Computed values

underdense amorphous InGaZnO₄ of density 4.75 g/cm³, In atom (bonded to 5 O; to 6 O without the defect; 2.45 Å from the defect) at an O vacancy (charge 0; the missing O was bonded to 2 In and 1 Zn; nearest metals Zn at 1.6 Å, In at 1.9 Å, In at 2.5 Å, Ga at 3.0 Å and Ga at 3.5 Å) | DFT (r2SCAN) (remark: not checked against measurements; a learned potential made the glass; with the core hole its sign may differ) | initial-state In 1s binding-energy shift (relative to its element's mean in the defect-free film) 0.09 eV | initial-state In 1s binding-energy shift (relative to the same atom without the defect) 0.36 eV